When gaseous Al(OAc)3 (name: tris(acetato)aluminium) is calculated with ωB97X-D3(BJ), the vibrational zero-point energy is 4.311 eV. When the reaction HfCl4 → HfCl3* + Cl* at a full inhibitor layer of aniline (bound by aniline + OH* → C6H6N* + H2O; 4.2 per nm²) on amorphous HfO2 with 6.7 OH per nm² (1.19 nm² cell) is calculated with rev-vdW-DF2//r2SCAN+rVV10 (remark: not checked against measurements; an unconfirmed saddle; one patch of a glass that a learned potential made; other bonds change too), the saddle-point energy relative to the isolated reactants is 1.56 eV, the reaction barrier from the adsorbed state is 2.00 eV and the shift of the transition-state energy by the inhibitor, inhibited less uninhibited surface, each at its best site is 3.32 eV. We ran r2SCAN with half a core hole on an O atom (of a hydroxyl; neighbours Zn at 2.21 Å (which has 4 O), In at 2.26 Å (6 O), In at 2.43 Å (6 O); H at 0.973 Å; 0.97 Å from the defect) at interstitial H (charge +1; as a hydroxyl; nearest metals Zn at 2.6 Å, In at 2.6 Å, In at 2.7 Å, Ga at 3.3 Å and Ga at 3.6 Å) in a-InGaZnO$_{4}$ (low density, 4.75 g/cc) (remark: such values missed their lab check; a learned potential made the glass; includes a lasting rearrangement of the glass) and found that its shift in the O K-edge absorption threshold with respect to the same atom without the defect is 2.60 eV and its O K-edge absorption centroid shift relative to the same atom without the defect is 1.14 eV. When the Al vacancy on Al/Y-terminated D019 Al3Y(0001) (ideal cut) is calculated with r²SCAN (remark: not checked against measurements; this ideal face wouldn't be stable in equilibrium), the Vineyard effective frequency is 10 THz and the magnitude of the imaginary barrier frequency is 1.4 THz.